1. YMg₃Ca₂ in No. 123, Cd atom occupying a Mg lattice site (CdMg) (14-fold site), 1 in 12: vdW-DF-cx (remark: doubtful: it includes the strain energy of another functional's geometry) substitution energy -0.6 eV
2. CoC₄N₂H₈O₄ in No. 12, 2D sheet, 1 layer: HSE06+D3 electron affinity 2.2 eV
3. CaAl2Se4 in I422: HISS calculated band gap 4.2 eV
4. Al₂Pt₄YMg in No. 166, (112̄0) slab, 10.7 Å film: PBEsol work function 4.4 eV
5. AlAuScLi in No. 216, (110) slab, 6.8 Å film: N12-SX calculated band gap 0.0 eV
6. AlCo₆Ti in No. 123: PBEsol density of states within about 0.4 eV of the Fermi level 1.315 states/eV per atom, spin polarisation near the Fermi level -56.16 %, largest spin moment on one atom 1.377 μB
7. GaIn₂Te₃ in No. 139: r2SCAN volume 29 Å³/atom
8. Sr₂SiCN₄ in No. 12, Ga atom occupying a Si lattice site (GaSi), 1 in 4: PBEsol calculated widest gap near the Fermi level 1.277 eV, calculated gap between filled and empty levels 0.000 eV
9. SrMgRh2Ge2 in P4mm, Sn substituting for Ge (site 1 of 2), 1 in 8: vdW-DF3-opt2 (remark: doubtful: it includes the strain energy of another functional's geometry) substitution energy 0.3 eV
10. CrB-type manganese monoboride, (001) slab, 17.6 Å film: HSE06 net moment 1.3 μB/atom
11. ScNaS₂ in No. 166, (112̄0) slab, 7.4 Å film: HSE06 ionization energy 5.8 eV
12. CrIn₂ScS₆ in No. 146, neutral Cr-on-Sc antisite defect (CrSc), 40-atom cell: PBEsol net spin moment of the cell 15 μB, largest spin moment on one atom 2.789 μB
13. ordered Ba₀.₂Ca₀.₈Te in No. 12, (110) slab, 8.6 Å film: r2SCAN surface energy 0.7 J/m2
14. Ga₅InP₆ in No. 25, neutral P vacancy defect (VP) (site 2 of 4), 24-atom cell, from the pure elements: PET-OMat-S (machine-learned potential) defect formation energy 3.1 eV
15. NbFeGe₂ in No. 129, (100) slab, 3.6 Å film: PET-OMat-S (machine-learned potential) surface energy 1.4 J/m2
16. AuBa₂P in No. 160: PBEsol calculated band gap 0.7 eV
17. Co₈W in No. 139, (001) slab, 3.5 Å film: HSEsol (remark: doubtful: it includes the strain energy of another functional's geometry) surface energy 2.4 J/m2
18. NiIrY₂ in No. 11, (100) slab, 15.6 Å film: optPBE-vdW (remark: doubtful: it includes the strain energy of another functional's geometry) surface energy 1.1 J/m2
19. La₈Ge₃Se₅ in No. 166: HSE06 density of states within about 0.4 eV of the Fermi level 0.234 states/eV per atom
20. Zn₄YSr₃ in No. 123, (110) slab, 7.9 Å film: PBEsol surface energy 0.7 J/m2
21. HgCd₂SSe₂ in No. 156, (112̄0) slab, 10.6 Å film: HISS calculated smallest direct gap 2.084 eV
22. GaCoRuTa in No. 216, (110) slab, 6.4 Å film: HISS (remark: doubtful) work function 4.5 eV
23. lithium zinc orthophosphate in No. 82, (100) slab, 9.5 Å film: r2SCAN electron affinity 3.5 eV
24. ordered Cd₀.₆Hg₀.₄Se₀.₂Te₀.₈ in No. 160: PET-OMAD-S (machine-learned potential) lowest optical phonon at the zone centre (negative if imaginary) 15.98 cm⁻¹